Calculated properties

Task: estimate the HSE06 ΔSCF on r²SCAN geometries result for a Ca–Sc defect pair (CaAl–ScAl) in AlN (charge -1, atom: Ca with 4 N at 2.20 to 2.24 Å, part of the defect) (remark: such values missed their lab check, which had only other elements).
Answer: core-level Ca 2p binding-energy shift (relative to Ca on Al's site at charge -1) 0.02 eV

Task: estimate the r²SCAN ΔSCF result for a Ca–La defect pair (CaAl–LaAl) in sapphire (Al2O3) (charge -1, atom: Ca with 6 O at 2.05 to 2.35 Å, part of the defect) (remark: such values missed their lab check, which had only other elements).
Answer: core-level Ca 2p binding-energy shift (relative to Ca on Al's site at charge -1) 0.16 eV, initial-state part of the Ca 2p shift (relative to Ca on Al's site at charge -1) 0.23 eV and final-state (screening) part of the Ca 2p shift (relative to Ca on Al's site at charge -1) -0.07 eV

Task: estimate the PBEsol ΔSCF on r²SCAN geometries result for a C–Ca defect pair (CO–CaZr) in monoclinic ZrO2 (charge -2, on the O site with 3 Zr at 2.05 to 2.16 Å, atom: Ca with 6 O at 2.20 to 2.38 Å, part of the defect) (remark: such values missed their lab check, which had only other elements).
Answer: core-level Ca 2p binding-energy shift (relative to Ca on Zr's site at charge -2) 0.25 eV